First-principles data

Calculations on WS2 (2H polytype, P63/mmc) containing 5.7×10²⁰ As atoms per cm³ on 1.56% of its S lattice sites (periodically doped bulk layered solid, neutral dopants, cell held at the pristine r2SCAN+rVV10 size and shape, no spin-orbit interaction) with HSE06 on r2SCAN+rVV10 geometries (remark: not checked against measurements) yield a Fermi level below the valence band edge (undoped host with as many holes in rigid bands) of 0.382 eV and a density of states at the Fermi level (undoped host with as many holes in rigid bands) of 2.5e+21 per eV per cm³.